formula	space group	case	theory	remark	¹⁴N principal hyperfine coupling constant (smallest in magnitude) [MHz]	¹⁴N A-tensor eigenvalue of intermediate magnitude [MHz]	¹⁴N HFC tensor principal value of greatest magnitude [MHz]	part of the ¹⁴N hyperfine constant a$_{iso}$ due to core-electron spin polarization [MHz]
AlN	-	($\mathrm{Ca_{Al}}$ + $\mathrm{Ga_{Al}}$) complex, charge 0, spin 1/2, about C1 symmetry, nucleus: N with 4 Al at 1.86 to 1.91 Å, 2.79 Å from the atom with the most spin	HSE	-	0.60	0.61	10.0	-2.97
wurtzite GaN	P63mc	Ca on Ga's site next to F on N's site, charge 0, spin 1/2, about C1 symmetry, nucleus: N with 4 Ga at 1.93 to 1.96 Å, 1.96 Å from the atom with the most spin, the higher in isotropic coupling's size of 2 such	HSE	this charge is never the stable one	35.8	36.2	48.7	-3.60